Compound  Symmetry  System  Method  Remark  Result
rhombohedral Sb2Te3  R-3m, no. 166  tetradymite structure, stretched along [2-1-10] under uniaxial stress  r²SCAN+rVV10  past the first instability in r2SCAN+rVV10  transverse strain along [01-10] at 20% tensile strain -7.2 %; transverse strain along [01-10] at 22.5% tensile strain -7.7 %; transverse strain along [01-10] at 24.2% tensile strain -7.7 %; transverse strain along [01-10] at 25% tensile strain -7.7 %; transverse strain along [01-10] at 25.6% tensile strain -7.7 %; transverse strain along [01-10] at 26.2% tensile strain -7.7 %
Q³ α-cristobalite SiO2(101) surface (4.9 SiOH nm⁻²)  -  band of the O-H stretch of weakly hydrogen-bonded OH bonded to Si (the higher in wavenumber of 2 such; one mode per cell) at the reacting site after the step O-Ru(C5H5)* + H2O + H2O → O-Ru(OH)* + CpH + H2O (earlier: RuCp2 binds at O-H and loses Cp as CpH), 1.6 nm² supercell  rev-vdW-DF2  not checked against measurements; the product may have lower forms  I_IR per cell (E ⊥ surface) 16 km/mol
antipolar orthorhombic (Pbca) Hf0.5Zr0.5O2 with Sr on 3.12% of the cation sites and compensating vacancies on 1.56% of the O sites  -  clamped to the polar phase's (111) plane at +1% biaxial strain, in its own lowest orientation, one quasi-random Zr16Hf15SrO63 cell  HSE06 on r²SCAN+rVV10 geometries  not checked against measurements  relative energy with respect to the ferroelectric Pca2_1 film -7.0 meV per formula unit
cluster of 4 Ta atoms on the bare NiAl(110) surface  -  most stable structure located, not reacted with the substrate  r²SCAN+rVV10  this method missed its lab check  energy gain per atom on clustering of isolated adatoms (positive if clustering is favourable) 1.19 eV; energy to remove one atom from the cluster as an isolated adatom 1.89 eV; E_form per atom (vs. bulk metal) 1.81 eV; cluster binding energy per atom with respect to atoms in vacuum (> 0 if bound) 6.49 eV; energy to split into supported clusters of 2 and 2 atoms 3.19 eV
reaction NH3* → NH2* + H* on Ru(10-15) precovered with 2.2 TMM per nm²  -  1.35 nm² cell, tmm: trimethylenemethane  optB88-vdW//rev-vdW-DF2  the same calculation in rev-vdW-DF2 missed its lab check on clean surfaces' barriers; the layer has a lower arrangement that the search missed; counts from the reactant's rearranged layer; the top may be too high, as its layer is in a higher form than the reactant's; the search may have missed a lower arrangement of the layer; any barrier to entering the layer is left out  apparent activation energy relative to the gas-phase reactant -0.16 eV
gaseous TaEtCl3  -  name: trichloro(ethyl)tantalum  binary-encounter-Bethe (BEB) theory on G0W0 levels//ωB97X-D3(BJ)  not checked against measurements  σ_max (total electron-impact ionization) 21.3 Å²; electron kinetic energy at the ionisation cross-section peak (E_peak) 68 eV
pristine tungsten (110) substrate  -  S atom (bonded to H and C, and to 2 W of the surface) of intact adsorbed BuSH, surface coverage 0.88 nm⁻²  r²SCAN ΔSCF on r²SCAN+rVV10 geometries  not checked against measurements; at best metastable, as a reacted form is lower  core-level S 2p3/2 binding-energy shift (relative to S bonded to H and C in gaseous BuSH, after adding the adsorbate-free surface's work function) -0.04 eV; initial-state part of the S 2p3/2 shift (relative to S bonded to H and C in gaseous BuSH, after adding the adsorbate-free surface's work function) 3.19 eV; final-state (screening) part of the S 2p3/2 shift (relative to S bonded to H and C in gaseous BuSH, after adding the adsorbate-free surface's work function) -3.23 eV
amorphous indium gallium zinc oxide with an atomic ratio of In:Ga:Zn = 4:1:1  -  O atom (bonded to 2 In, 1 Ga and 1 Zn; 3.03 Å from the defect) at interstitial H (charge -1; as H on metal; nearest metals In at 1.8 Å, In at 2.1 Å, Zn at 3.0 Å, In at 3.1 Å and In at 3.4 Å)  DFT (r2SCAN)  not checked against measurements; a learned potential made the glass; usually not the lowest form at this charge; without the cell's charged background, about 0.2 eV higher per unit of positive charge; with the core hole its sign may differ  O 1s binding energy shift without final-state effects, relative to the O average in the defect-free film 0.01 eV; initial-state ΔBE(O 1s) vs. the same atom without the defect -0.33 eV